Simulation summary

Crystal	Symmetry	Case	Method	Calculated minimum direct band gap [eV]
ClHg2P3	C2/c	+1.6% [100] uniaxial strain	HSE06@PBE	2.169